AuBe5-type Ni₅U; r2SCAN; L* 83; CIELAB a* -1; b* coordinate in CIELAB colour space 4; C* 4
Fe2CoNi5 (space group Pbam); r2SCAN; mean atomic volume 10.9 A^3/atom
Pt₉MnMg₂ (space group P4/mmm); r2SCAN; shear modulus 87.2 GPa; Young's modulus E 230 GPa; transverse contraction ratio 0.32; theoretical density 17.1 g/cc; bulk modulus 212 GPa; universal anisotropy factor AU 0.42
SnK₃F₇ (space group Cm); r2SCAN; principal EFG component Vzz at the Sn site 2.56 ×10²¹ V/m²; tin electric field gradient (EFG) asymmetry parameter 0.74
AlAuPr (space group Pnma); r2SCAN; bulk modulus B0 84 GPa
Ag2AuAl (space group I4/mmm); r2SCAN; DOS(EF) (with SOC) 0.25 per eV per atom
K₅Br₄F (space group I4/mmm); r²SCAN+rVV10; energy above the convex hull 71 meV/atom; cohesive energy Ec 3.25 eV/atom; theoretical density 2.75 g/cc
Ga₂Pd₄YCa (space group P6̄m2); r2SCAN; Re(ε) at 633 nm -5.1; imaginary part of the dielectric function at 633 nm 8.4
Ti₂TeS₆ (space group C2/m); r²SCAN+rVV10; C44 32.2 GPa; C55 39.2 GPa; C66 28.6 GPa; C15 22.4 GPa; C25 9.5 GPa; C35 32.8 GPa
Cs2PbO3 (space group Cmcm); r2SCAN; bulk modulus divided by modulus of rigidity 3.33; compressional wave velocity 3.04 km/s; speed of sound (transverse waves) 1.41 km/s; average sound speed v_avg 1.59 km/s; Debye temperature 167 K; minimum lattice thermal conductivity 0.41 W/(m K)
Ir₂VTaCa (space group I4̄m2); r2SCAN; wavelength at the reflectance minimum 390 nm; reflectivity at the dip 36 %
CaIr6In6 (space group Immm); r2SCAN; DOS(EF) (with SOC) 0.68 per eV per atom
MnMgPbBr₆ (space group P3̄1c); r²SCAN+U+rVV10; VBM-referenced center of mass of the occupied Br 4p partial DOS -1.97 eV
Al₂Pd (space group Fm3̄m); r2SCAN; bulk modulus B0 121 GPa
CsPdNpTe3 (space group P21/m); r²SCAN+rVV10; formation enthalpy -1.01 eV/atom
PdCaO₃ (space group R3̄); r2SCAN; mean atomic volume 12.5 A^3/atom
In₅Mg₅Ba₂ (space group Pmmm); r2SCAN; worst-axis resistivity scaling figure of merit ρ0 × λ 21.9 ×10⁻¹⁶ Ω m²
Ni₅Ge (space group C2/m); r2SCAN; bulk modulus B0 211 GPa
Sc2Rh2In (space group Immm); r2SCAN; σ_abs/V for a small spherical nanoparticle in water at λ = 400–700 nm 13 μm²/μm³; σ_abs/V for a small spherical nanoparticle in water at λ = 700–1350 nm 7.3 μm²/μm³
TlUAs₂O₈ (space group P3̄m1); r²SCAN+U; electron DOS mass mde 4.5 m_e; effective density of states in the conduction band at 300 K 2.4e+20 per cm³; energy offset of the next same-spin conduction band 0.27 eV; energy of the opposite-spin conduction band minimum above the CBM 0.48 eV; DOS effective mass m*_DOS (holes) 21 m_e; Nv at 300 K 2.4e+21 per cm³
La₅Si₃C (space group P6₃/mcm); r2SCAN; wavelength at the reflectance minimum 690 nm; reflectivity at the dip 42 %
Pd₂Ni₅Fe (space group I4/mmm); r2SCAN; Re(ε) at 633 nm -19; imaginary part of the dielectric function at 633 nm 23
Sc6MgPd5 (space group Immm); r2SCAN; width of the hyperbolic region 0.00 eV; average interband ε₂ between 800 and 2500 nm 27
GaMg₂AgTe₄ (space group I4̄2m); r²SCAN+rVV10; E(VB) − E(VB−1) 0.03 eV